Simulation summary

zinc-blende SiGe (space group F-43m, no. 216), interstitial carbon atom (C_i), an ordered alloy, charge -1, Cs symmetry
functional: HSE06 at r2SCAN's lattice
⟨d(C–Si)⟩ (defect C, 2 neighbors, 64-site cell, 1 k-point): 1.774 Å

Si-I, gallium-carbon pair (Ga_Si–C_i), charge 0, C2v symmetry
functional: PBEsol at r2SCAN's lattice
⟨d(C–Si)⟩ (defect C, 2 neighbors, 64-site cell, 1 k-point): 1.813 Å